barium scandium iridium silicide (BaScIr$_6$Si$_4$) (P6/mmm, hexagonal), at 3 GPa | DFT-PBEsol | lattice parameter along the a axis 5.552 Å | lattice parameter c 7.283 Å | theoretical density 12.37 g/cm³ | mean nearest-neighbour (NN) spacing 2.537 Å | distance from scandium to the closest atom in its first coordination shell 3.205 Å | maximum first-shell bond length around scandium 3.641 Å